Hf3TaAl2C2 in P3m1 was studied in r2SCAN, where its mean Bader basin volume (Hf) equals 14.0 Å³, its mean Bader basin volume (Ta) equals 15.9 Å³, its mean Bader basin volume (Al) equals 21.7 Å³ and its mean Bader basin volume (C) equals 12.8 Å³.

Within r2SCAN+rVV10, Rb2I2Br5 in P1 is found to have an electrons per atom (filled shells, Rb 4p) of 6.0, a band centre from the valence band top (filled shells, Rb 4p) of -9.85 eV, an electrons per atom (filled shells, I 5p) of 4.7, a band centre from the valence band top (filled shells, I 5p) of -2.23 eV, an electrons per atom (filled shells, Br 4p) of 5.4 and a band centre from the valence band top (filled shells, Br 4p) of -1.74 eV.

Within r2SCAN, TiNb2Ge2 in P4/mbm is found to have an interband ε2 (0.5 eV) of 59, an interband ε2 (0.75 eV) of 55, an interband ε2 (1 eV) of 45, an interband ε2 (1.25 eV) of 35, an interband ε2 (1.5 eV) of 29 and an interband ε2 (2 eV) of 19.

Within r2SCAN+rVV10, C8H16N2O6Zn in P21/c is found to have an elastic constant (C44) of 11.0 GPa, an elastic constant (C55) of 12.5 GPa, an elastic constant (C66) of 18.7 GPa, an elastic constant (C15) of -11.2 GPa, an elastic constant (C25) of -5.8 GPa and an elastic constant (C35) of -6.2 GPa.

InI2 in Pnna was studied in r2SCAN+rVV10, where its mean electron effective mass equals 0.45 m_e.

NaCoZrSe3 in P21/m was studied in r2SCAN, where its hole mass (along b) equals 1.6 m_e, its hole mass (along [101]) equals 2.1 m_e and its hole mass (at 9° from [10−1]) equals 17 m_e.

Within r2SCAN, ScHfTi2Sb2 in I4mm is found to have a states at Fermi level with spin-orbit coupling of 0.47 per eV per atom.

Within r2SCAN, NiAu5 in C2/m is found to have a states at Fermi level with spin-orbit coupling of 0.38 per eV per atom.

Within r2SCAN, HfMn2 in R-3m (remark: metallic, and in good metals electrons carry most of the heat) is found to have a bulk over shear modulus of 0.73, a longitudinal sound speed of 4.34 km/s, a transverse sound speed of 3.02 km/s, a mean sound speed of 3.29 km/s, a Debye temperature of 392 K and a minimum lattice thermal conductivity of 0.93 W/(m K).

BaIn2Te2Se2 in Cccm was studied in r2SCAN+rVV10, where its hole mass (along c) equals 0.40 m_e, its hole mass (along a) equals 1.5 m_e and its hole mass (along b) equals 4.6 m_e.

Within HSE06, CsCoRe2O8 in C2/m is found to have a theoretical band gap of 0.73 eV.

RbMnVCl6 in C2 was studied in r2SCAN+U+rVV10 shifted to the HSE06 gap, where its refractive index at 589 nm (at 13° from c) equals 1.73, its refractive index at 589 nm (at 13° from a) equals 1.77 and its refractive index at 589 nm (along b) equals 1.77.

Within r2SCAN, the 99Ru Mössbauer spectrum of RuP2O7 in P-1 is found to have a mean isomer shift against Ru metal of -0.31 mm/s.

K4Cu3Br10 in I4/mmm was studied in r2SCAN+U+rVV10, where its nearest neighbours (Cu–Br) equals 2.52 Å and its nearest neighbours (K–Br) equals 3.24 Å.

Co3ZnAl2 in P4/mmm was studied in r2SCAN, where its interband ε2 (3 eV) equals 9.7 and its interband ε2 (5 eV) equals 11.

RbPuF6 in R-3 was studied in r2SCAN+U, where its nearest neighbours (Pu–F) equals 2.06 Å and its nearest neighbours (Rb–F) equals 2.95 Å.